DFT results

Formula  Space group  Theory  Absorption of a small sphere in water (400 to 700 nm) [μm²/μm³]  Absorption of a small sphere in water (700 to 1350 nm) [μm²/μm³]
orthorhombic TbPdSn  Pnma, orthorhombic  DFT-r2SCAN  18  7.4